Compound, Symmetry, Theory, Remark, Theoretical excess of the optical onset over the energy gap [eV], Absorption threshold for vertical transitions at α = 10 μm⁻¹ [eV], Direct-transition absorption coefficient α(589 nm) [per μm], Photovoltaic efficiency limit of a 0.5 μm film from direct optical transitions [%]
RbTlCdO2, "C2/m, monoclinic", r2SCAN+rVV10 shifted to the HSE06 gap, -, 0.25, 3.38, 0.00, 13.3
Rb5SiAs3, "Pnma, orthorhombic", r2SCAN+rVV10 shifted to the HSE06 gap, -, 0.31, 2.01, 12, 23.1
BiSnO2F, "P21/m, monoclinic", r2SCAN shifted to the HSE06 gap + spin-orbit coupling, -, 0.48, 2.90, 0.00, 6.8
PrSmBr5, "P21/m, monoclinic", r2SCAN+rVV10 shifted to the HSE06 gap, 4f levels left out, 0.20, 1.88, 13, 23.6
CrV2O6, "Pc, monoclinic", r2SCAN+U shifted to the HSE06 gap, -, 0.04, 2.22, 3.8, 21.2
Sn3GeS4, "Pm, monoclinic", r2SCAN+rVV10 shifted to the HSE06 gap, -, 0.55, 2.16, 8.1, 17.6
HgZnS2, "Pmn21, orthorhombic", r2SCAN shifted to the HSE06 gap, -, 0.11, 2.95, 5.1, 27.9
SeS, C2, r2SCAN+rVV10 shifted to the HSE06 gap, -, 0.27, 2.50, 0.00, 11.4